WMoSe2Te2 (space group Cm), sheet, 1 layer; optB88-vdW; CBM depth below vacuum: 3.83 eV
Mn3Ga2Al2, (100) film, thickness t ≈ 8 Å (ordered-cell indices); LDA+SOC; calculated E_g: 0.00 eV
SrPdCuAsSb (space group P4/nmm); vdW-DF3-opt1 (remark: doubtful: it includes the strain energy of another functional's geometry); enthalpy of formation: -0.65 eV atom⁻¹
Y6Cu2Zn3Ag (space group I4mm); r²SCAN; enthalpy of formation: -0.33 eV atom⁻¹
damiaoite (PtIn2), Pt-site Mn, sublattice concentration 1/8; PET-OMat-S (machine-learned potential); ΔE_sub: 2.23 eV
In3Ga4P7 (space group R3m), neutral P on the Ga site (site 1 of 4), 42-atom simulation cell; DFT-LDA; calculated energy gap between occupied and unoccupied states: 0.000 eV
YAlSi (space group I41md), (110) surface plane, 7.2-Å-thick slab; DFT-LDA; workfunction: 4.13 eV
L12 PtNi3 (space group Pm-3m), Ni-site Si, sublattice concentration 1/24; GGA-PBEsol; ΔE_sub: -1.74 eV
BaPtN (space group P42/mmc); SCAN; mean density of states in a window of roughly ±0.4 eV centred on E_F: 0.283 states/eV per atom
In2TeSe (space group R-3m), P substituting for Se, 25% P; r²SCAN; cell parameter a: 4.236 angstrom; c-axis length: 20.80 angstrom; average nearest-neighbor distance at the 6-coordinate dopant site: 2.834 angstrom; relative variation of the volume per atom: -2.774 %
AuInSb (space group F-43m), (110) surface plane, 7.1-Å-thick slab; DFT-LDA (remark: doubtful); mean density of states in a window of roughly ±0.2 eV centred on E_F: 0.465 states/eV per atom
Ga5NPAs3 (space group Imm2), (100) surface plane, 7.6-Å-thick slab; r2SCAN+D3(BJ)-ATM (remark: doubtful: it includes the strain energy of another functional's geometry); surface energy γ: 0.80 J m⁻²
Sc4RuCo (space group I422), (100) surface, 6.3 Å film; GGA-PBEsol; surface energy γ: 1.31 J m⁻²
Ca3Cu3P2Sb (space group P-62m); HSE; calculated E_g: 0.25 eV
BaMg2AgIn (space group I4mm), neutral In vacancy, 45-atom cell; HSE; mean density of states in a window of roughly ±0.4 eV centred on E_F: 0.583 states/eV per atom
Ga6PSb5 (space group P3m1), neutral interstitial Sb, 36-atom simulation cell; AM05; calculated energy gap between occupied and unoccupied states: 0.000 eV